Q: What does DFT-r2SCAN give for Ag2AlBO4 (#82)?
A: The unit-cell edge length a is 4.837 Å, the lattice parameter c is 7.428 Å, the volumetric mass density is 6.069 g cm⁻³, the average nearest-neighbor distance ⟨d_NN⟩ is 1.751 Å and the minimum distance between any two atoms is 1.484 Å.